| Formula | Space group | Case | Theory | Remark | Result |
|---|---|---|---|---|---|
| interstitial O near the interface of HfSiO4 on Si(001) | - | 7.8 Å into the Si from interface 2, the lower (001) face of Si against HfSiO4, bonded to 2 Si at charge 0, Fermi level at the VBM of Si, against O2 molecules | r2SCAN | one site in one model; not converged with the cell's size; not checked against measurements | formation energy (q = 0) -2.94 eV |
| Ga2O3 (amorphous) | - | Ga atom (bonded to 5 O; 2.75 Å from the defect) at interstitial H (charge +1; as a hydroxyl; nearest metals Ga at 2.3 Å, Ga at 2.6 Å, Ga at 2.7 Å, Ga at 2.7 Å and Ga at 2.9 Å) | r2SCAN | such values missed their lab check; a learned potential made the glass | ⁷¹Ga quadrupolar coupling constant C_Q 18.5 MHz; asymmetry parameter of the nuclear quadrupole interaction 0.28 |
| the aqueous cleavage of the Si-O bond of Si(OSiH3)F2-OSiH3 (a cluster model of SiO2) by F⁻ | - | no further explicit waters, etchant at 1 mol/L, associative path | ωB97M-V/C-PCM//B3LYP-D4 | this method missed its lab check; rough, as its top isn't a saddle; with so few waters the barrier may be far off | Gibbs free energy barrier at 25 °C (largest rise from the reactants or any preceding minimum) 138.9 kJ mol⁻¹; log₁₀(k_TST/s⁻¹) per bond (25 °C, [etchant] = 1 M) -11.5 |
| magnesium at the coincidence-lattice interface of molybdenum (110) with the nitrogen-terminated (0001) face of WC-type TaN | - | solute at the most open of the Mo sites, 1.05 nm² of interface per solute, matching 15:14 surface unit cells, rotated 0.4°, TaN at 1.4% and -0.7% strain | r2SCAN | not checked against measurements; an idealized interface, with no sites tried inside the TaN | dopant or impurity segregation energy, bulk Mo substitutional site as zero (negative if trapped) -0.02 eV |
| diamond-cubic Ge | Fd-3m | S on Ge's site next to a vacancy of Ge, in its lowest form at each charge | r2SCAN | - | defect relaxation volume in charge state -1 at E_F = E_VBM -16.4 Å3; relaxation volume in charge state -1 with the Fermi level at the conduction band minimum -23.9 Å3; (dE_f/dε_∥)_min over orientations, (001) biaxial strain, tension positive, q = -1, E_F = E_VBM 75 meV/%; maximum dE_f/dε over defect orientations for biaxial tensile strain in the (001) plane, q = -1, E_F at the VBM 138 meV/%; rate of change of the formation energy with uniaxial-stress tensile strain along [110], q = -1, Fermi energy at the valence band edge, lowest value over orientations 8 meV/%; max. dE_f/dε over orientations (uniaxial stress ∥ [110], tensile ε > 0, q = -1, E_F = E_VBM) 127 meV/% |
| (100)-oriented ZrN with a clean surface | - | etch step CHF3(g) → CHF2 (on 2 Zr) + F (on 1 Zr) (CHF3 breaking its C-F bond), 1.36 nm² surface cell | transition-state theory on RPBE//r2SCAN+rVV10 | not checked against measurements; its electronic state is in doubt | log10 of the reaction rate per free site (s⁻¹) from the gas at 1 Torr and 25 °C -11.1; log10 of the reaction rate per free site (s⁻¹) from the gas at 1 Torr and 250 °C -5.2; log10 of the reaction rate per free site (s⁻¹) from the gas at 1 Torr and 600 °C -1.8 |
| amorphous In-Ga-Zn-O (In:Ga:Zn = 3:1:1) | - | O atom (bonded to 3 In and 1 Zn; 3.39 Å from the defect) at interstitial H (charge -1; as a hydroxyl; nearest metals Zn at 2.5 Å, In at 2.6 Å, In at 2.6 Å, Ga at 2.6 Å and In at 2.9 Å) | r2SCAN | such values missed their lab check; a learned potential made the glass; metals trap two of the electrons, and in HSE06 such forms are almost never as stable as charge +1; includes a lasting rearrangement of the glass | ¹⁷O C_Q 1.82 MHz; asymmetry parameter of the nuclear quadrupole interaction 0.76 |
| Ir interstitial in a-LaAlO3 | - | energetically preferred site of each cell, arithmetic mean over cells | r2SCAN | not checked against measurements; a learned potential made the glass | transition level ε(2+/3+) measured from the VBM 1.09 eV; transition level ε(+/2+) measured from the VBM 1.73 eV; transition level ε(-/+) measured from the VBM 2.47 eV |